First-principles data

crystal	system	functional	remark	result
non-crystalline HfO2 carrying 6.7 OH per nm² of surface	N atom (bonded to 2 C) of intact adsorbed 1,2,4-triazole, coverage 0.84 per nm²	r2SCAN ΔSCF on r2SCAN+rVV10 geometries	its lab check passed, but had no case like this; one small patch, and a learned potential made the glass	N 1s XPS binding energy referred to the vacuum level of the surface before adsorption and calibrated to a single measured peak 404.19 eV
bare anatase TiO2(101)	N atom (in C6H18HfN3; bonded to 2 C and Hf) of the adsorbed product of the step Hf(NMe2)4 → Hf(NMe2)3* + NMe2*, coverage 0.86 per nm²	PBEsol ΔSCF on r2SCAN+rVV10 geometries	its lab check passed, but had no case like this; the product may have lower forms	N 1s XPS binding energy referred to the vacuum level of the surface before adsorption and calibrated to a single measured peak 403.46 eV
β-Si3N4(0001) slab terminated by 6.0 NH2 and 6.0 NH per square nanometer of surface	N atom (in F5H5HfN3W; bonded to W and Hf; accepting an H bond from N) of the adsorbed product of the step Hf-N-H* + WF6 → Hf-N-WF5* + HF (earlier: HfCl4 binds at N-H and loses Cl as HCl, then NH3 replaces the grafted group's Cl with NH2, releasing HCl (three times)), coverage 0.67 per nm²	PBEsol ΔSCF on r2SCAN+rVV10 geometries	its lab check passed, but had no case like this; the product may have lower forms	N 1s XPS binding energy referred to the vacuum level of the surface before adsorption and calibrated to a single measured peak 400.59 eV; N 1s BE shift from the substrate signal 0.04 eV
TiN(001)/a-HfO2/TiN(001) stack with 5.2 extra O atoms per nm²	N atom (bonded to 6 Ti at 2.11 to 2.14 Å; 3.5 Å from the defect's centre; 4.3 Å into the electrode from the electrode's outer plane) at interstitial H (3.2 Å into the electrode from the electrode's outer plane) in a stack	LAK ΔSCF on r2SCAN geometries	atoms' shifts narrowly missed their lab check; one small model of the interface; the stack has a lower, rebuilt form	E_B(N 1s) relative to E_F, calibrated to one measured peak 397.15 eV; ΔE_B(N 1s) relative to the electrode-interior average without the defect -0.09 eV
Ru(0001) with 1 ML of H in fcc sites	N atom (in C3H2CoNO4; bonded to H, O and Co, and to Ru of the surface) of reacted Co(CO)3(NO) (turned into C3HCoNO4 (with H from the slab, on H and Ru)), coverage 0.99 per nm²	PBEsol ΔSCF on r2SCAN+rVV10 geometries	its lab check passed, but had no case like this; other products may be lower	E_B(N 1s) (E_F = 0, calibrated to one experimental line) 399.50 eV
clean (10-10)-oriented AlN surface	surface N atom (bonded to 3 Al, and to C of the adsorbate; 0.2 Å above the adsorbate-free surface's top heavy atom) beside intact adsorbed acetylacetone (enol), coverage 1.08 per nm²	PBEsol ΔSCF on r2SCAN+rVV10 geometries	its lab check passed, but had no case like this; at best metastable, as a reacted form is lower	N 1s XPS binding energy referred to the vacuum level of the surface before adsorption and calibrated to a single measured peak 402.76 eV; N 1s BE shift from the substrate signal 1.41 eV
non-crystalline InGaZnO4 carrying 6.9 OH per nm² of surface	N atom (bonded to 2 C and Sn; accepting an H bond from O) of intact adsorbed Sn(NMe2)4, coverage 0.86 per nm²	HSE06 ΔSCF on r2SCAN+rVV10 geometries	its lab check passed, but had no case like this; one small patch, and a learned potential made the glass; the surface is metastable, as it has a lower form; at best metastable, as a reacted form is lower	N 1s XPS binding energy referred to the vacuum level of the surface before adsorption and calibrated to a single measured peak 403.62 eV
Si(100)-(2×1) with every dimer capped by one NH2 and one H, the NH2 groups aligned on one side of the row	surface N atom (bonded to 2 H, and to C of the adsorbate; donating an H bond to N; 0.9 Å above the adsorbate-free surface's top heavy atom) beside reacted CO (turned into CH2NO (with NH2 from the slab, on Si)), coverage 0.85 per nm²	PBEsol ΔSCF on r2SCAN+rVV10 geometries	other products may be lower	N 1s XPS binding energy referred to the vacuum level of the surface before adsorption and calibrated to a single measured peak 403.51 eV